We ran r²SCAN on Zr6Sn2Si (space group P-62m) and found that its spectral reflectance R(λ) at 450 nm is 41 %, its spectral reflectance R(λ) at 550 nm is 44 %, its spectral reflectance R(λ) at 633 nm is 58 % and its spectral reflectance R(λ) at 650 nm is 59 %. When V$_{7}$Ru$_{6}$B$_{8}$ (space group P6/m, #175) is calculated with r²SCAN, the spectral reflectance R(λ) at 450 nm is 59 %, the spectral reflectance R(λ) at 550 nm is 59 %, the spectral reflectance R(λ) at 633 nm is 60 % and the spectral reflectance R(λ) at 650 nm is 60 %. We ran r²SCAN on Ba$_{2}$AcPaN$_{4}$ (space group P2/m, #10) and found that its spectral reflectance R(λ) at 450 nm is 25 %, its spectral reflectance R(λ) at 550 nm is 24 %, its spectral reflectance R(λ) at 633 nm is 23 % and its spectral reflectance R(λ) at 650 nm is 23 %. When Ca$_{2}$Pd$_{4}$BiSb$_{3}$ (space group P$\bar{4}$m2, #115) is calculated with r²SCAN, the spectral reflectance R(λ) at 450 nm is 31 %, the spectral reflectance R(λ) at 550 nm is 45 %, the spectral reflectance R(λ) at 633 nm is 65 % and the spectral reflectance R(λ) at 650 nm is 66 %. When ordered Hf$_{0.75}$Zr$_{0.25}$Rh (space group R$\bar{3}$m, #166) is calculated with r²SCAN, the spectral reflectance R(λ) at 450 nm is 33 %, the spectral reflectance R(λ) at 550 nm is 51 %, the spectral reflectance R(λ) at 633 nm is 60 % and the spectral reflectance R(λ) at 650 nm is 60 %. When Ni$_{5}$CuGa$_{4}$ (space group P4/mmm, #123) is calculated with r²SCAN, the spectral reflectance R(λ) at 450 nm is 42 %, the spectral reflectance R(λ) at 550 nm is 48 %, the spectral reflectance R(λ) at 633 nm is 55 % and the spectral reflectance R(λ) at 650 nm is 57 %. When BaSr$_{3}$Pt (space group I4mm, #107) is calculated with r2SCAN+rVV10, the spectral reflectance R(λ) at 450 nm is 44 %, the spectral reflectance R(λ) at 550 nm is 55 %, the spectral reflectance R(λ) at 633 nm is 58 % and the spectral reflectance R(λ) at 650 nm is 59 %. We ran r²SCAN on Ti$_{6}$FePd (space group C2/m, #12) and found that its spectral reflectance R(λ) at 450 nm is 57 %, its spectral reflectance R(λ) at 550 nm is 57 %, its spectral reflectance R(λ) at 633 nm is 59 % and its spectral reflectance R(λ) at 650 nm is 60 %.